In4Sn5 (space group C2/m), (010) surface, 7.2 Å film by DFT (PBEsol) => surface energy 0.42 J/m^2
Ni2ZrLaGe2(11-20) (space group P-3m1, #164), thickness t = 4.2 Å by DFT (PBEsol) => work function φ 3.70 eV
Sn2S3, neutral S vacancy (4-fold site) in a sheet, 30-atom cell by PBEsol+D3(BJ) => EA 4.64 eV
CuY2Se(100) (space group Cmcm, #63), thickness t = 11.6 Å by PET-OMAD-S (machine-learned potential) => surface energy 1.12 J/m^2
Zn3CdSTe3 (space group Pm, #6), neutral Cd vacancy (next to 1 S and 3 Te), 32-atom supercell, referenced to the pure elements by DFT-LDA (remark: doubtful: it includes the strain energy of another functional's geometry) => E_f 2.37 eV
Al6Cu3Ir (space group P3m1, #156) by r²SCAN+SOC (remark: doubtful: it includes the strain energy of another functional's geometry) => formation energy per atom -0.44 eV per atom
MoTi5(110) (space group P-1, #2), thickness t = 7.9 Å by DFT-LDA (remark: doubtful: it includes the strain energy of another functional's geometry) => surface energy 2.54 J/m^2
SnSrGeO5 (space group C2/c, #15), Sb on the Sn site, 1 out of 4 by r2SCAN meta-GGA => energy of substitution 2.26 eV